Simulation summary

formula; space group; case; method; remark; calculated smallest direct gap [eV]; measured
KAgSiO3; C2/c; (001) face, 7.5 Å thick film; r2SCAN; -; 2.803; -
Al2GaP2As; P3m1; (11-20) face, 7.8 Å thick film; SCAN; -; 1.772; -
InGaAs2; Pmn2_1; (100) face, 6.2 Å thick film; HSEsol; -; 0.919; Ga0.5In0.5As (alloy, F-43m): band gap = 0.72 eV (polycrystal, 300 K, direct, n = 5e16 to 2.5e18 cm-3, photoconductivity)
zinc-blende ZnS; F-43m; -; optB88-vdW; -; 2.104; band gap = 3.54 eV (sphalerite, 298 K)
GeSi3; Imm2; (010) face, slab thickness 6.4 Å, H-passivated; HSE06@PBE; -; 1.742; -
orthorhombic perovskite sodium metaantimonate; -; -; LDA; -; 1.405; NaSbO3 (ilmenite, R-3): band gap = 3.6 eV
ZrTiSnSe6; Cm; two-dimensional structure, 2-layer stack; PBE+D3(BJ); doubtful: the gap is so narrow that the bands may be crossed or inverted; 0.366; -
MgSn2O3; Cmme; sheet, 1 layer; r2SCAN+D3(BJ); -; 2.601; -